Calculated properties

SevenNet-0 (machine-learned potential) predicts that a neutral C interstitial in Ge3Si7C2 (space group P3m1) (36-atom cell, from the pure elements) (remark: doubtful: the cells may differ in a second way, such as a distortion that only some of them made, so their differences needn't come from the stated change) has an energy of formation of 1.2 eV.
SevenNet-0 (machine-learned potential) predicts that Sc6Ir3RhSn2 (space group I4mm) has a modulus of rigidity (Hill average) of 25.39 GPa, a modulus of elasticity (Hill average) of 70.95 GPa, a frequency of the highest optical mode at Γ in the computed cell of 213.1 1/cm, an energy of mixing ΔE_mix (reference states: Sc₃Ir₂Sn and Sc₃Rh₂Sn, both in space group P4/mmm) of -5.411 meV/atom, an isotropic Poisson ratio (VRH) of 0.397 and a longitudinal wave speed c_L in a polycrystal of 4.149 km/s.